First-principles data

## CuNiTiW in F-43m, at the lattice parameters of TiWMoNi
PBEsol results
magnetic moment: 0.13 Bohr magnetons per atom

## VZr3 in Fm-3m
LDA results
magnetic moment: 0.32 Bohr magnetons per atom

## Ba2LaIrO6 in R-3, on the lattice of Ba2LaTaO6
PBEsol results
magnetic moment: 0.20 Bohr magnetons per atom

## GeRu2Ta in P4/mmm
PBEsol results
magnetic moment: 0.00 Bohr magnetons per atom

## MoNi in Pm-3m, at the lattice parameters of WMo
PBEsol results
magnetic moment: 0.00 Bohr magnetons per atom

## AuIr in P-6m2
PBEsol results
magnetic moment: 0.17 Bohr magnetons per atom

## Cu2NiRu in I4/mmm, at the lattice parameters of NiAgCu2
PW91 results
magnetic moment: 0.48 Bohr magnetons per atom

## AlCo in P4/mmm, at the lattice parameters of TaAl
r2SCAN results
magnetic moment: 0.92 Bohr magnetons per atom